First-principles data

aluminum oxide (space group R3m), (0001)-plane biaxial strain: +3%, cell clamped out of plane
functional: DFT (PBEsol)
E(ε) − E(0): 28.30 meV/atom
⟨σ_∥⟩ (tension positive): 15.61 GPa

CaIrO3-type magnesium metagermanate, +0.5% isotropic strain within the (100) plane
functional: TPSS
E(ε) − E(0): 0.493 meV/atom
⟨σ_∥⟩ (tension positive): 2.156 GPa